DFT results

compound  symmetry  case  functional  remark  result  measured
Ce2Cl5O2  Cmmm  -  HSE  -  DOS within ~0.2 eV of E_F 0.461 states/eV per atom  -
KNaO4PTl  I-4  -  r²SCAN  doubtful  reciprocal of the direction-averaged inverse hole effective mass 1.409 m₀  -
Ga5Pt2  R-3m  -  r²SCAN  -  atomic volume 17.8 Å3/atom  -
defect chalcopyrite mercury thiogallate  -  -  PBE0@PBE  -  calculated min. direct gap 3.294 eV  smallest direct gap 2.85 eV (single crystal, 300 K, approximate, onset of direct transitions, Schottky barrier photosensitivity spectrum)
CoFe2Ni5  Cmmm  -  GGA-PBEsol  -  net spin moment 1.25 μ_B/atom  -
A-type terbium(III) oxide  -  -1% (0001) biaxial strain  HSE  -  net spin moment 2.40 μ_B/atom  -
CoNi8Pt2  C2/m  +0.5% (010) biaxial strain  PET-OMat-S (machine-learned potential)  -  elastic strain energy 0.429 meV atom⁻¹; average in-plane stress (tensile positive) 1.145 GPa  -
Cu2GeSTe3Zn  Aem2  -  r²SCAN  -  calculated energy band gap 0.00 eV  -
ScGaInYN4  Pm  -  PET-OMat-S (machine-learned potential)  -  isotropic shear modulus μ (Hill approximation) 45.57 GPa; Young's modulus (Voigt–Reuss–Hill average) 121.6 GPa; ν_H 0.334; longitudinal sound velocity v_l (polycrystalline) 5.968 km s⁻¹; transverse wave speed c_T in a polycrystalline solid 2.977 km s⁻¹; Debye temperature (elastic) 402.2 K  -
AlIn5P3Sb3  P3m1  -  GGA-PBEsol  -  frequency of the lowest Γ-point optical mode (negative values denote imaginary frequencies) 21.54 cm-1  -
LuN2V  P6_3/mmc  -  SCAN+rVV10  doubtful: the gap is so narrow that the bands may be crossed or inverted  calculated min. direct gap 0.275 eV  -
ordered Ge0.2Si0.8C  P3m1  -  SCAN  -  calculated min. direct gap 3.411 eV  -